According to PBE0-D3(BJ)/SMD//B3LYP-D4, H₂F₃⁻-mediated Si–O bond scission in the SiO₂ model cluster Si(OH)₂F-OSi(OH)₃ in water (1 M etchant, 3 more waters treated explicitly, associative channel) (remark: this method missed its lab check) has a G(product complex) − G(separated reactants) at 25 °C of -8.7 kJ/mol. At the PBE0-D3(BJ)/SMD//B3LYP-D4 level, the aqueous cleavage of the Si-O bond of Si(OH)2F-OSi(OH)3 (a cluster model of SiO2) by water (helped by acetic acid) (1 M etchant, 3 more waters treated explicitly, associative channel) (remark: this method missed its lab check) shows a G(product complex) − G(separated reactants) at 25 °C of 13.5 kJ/mol. According to ωB97M-V/C-PCM//B3LYP-D4, HF₂⁻-mediated Hf–O bond scission in the HfO₂ model cluster Hf(OH)₃-OHf(OH)₃ in water (no further explicit waters, etchant at 1 mol/L, a path on which the metal first binds the new group) (remark: this method missed its lab check; includes the metal's uptake of water; the metal may hold too few waters; with so few waters the separated reactants lie too high, so the etchant seems too reactive; forms with a further bridge, which can be much lower, were left out) has a G(product complex) − G(separated reactants) at 25 °C of -87.1 kJ/mol. At the ωB97M-V/C-PCM//B3LYP-D4 level, the nucleophilic cleavage by F⁻ of the Si–N bond in the Si(OH)₃-NHSi(OH)₃ cluster model of Si3N4 in aqueous media (1 M etchant, 3 more waters treated explicitly, associative channel) (remark: this method missed its lab check) shows a G(product complex) − G(separated reactants) at 25 °C of -22.5 kJ/mol.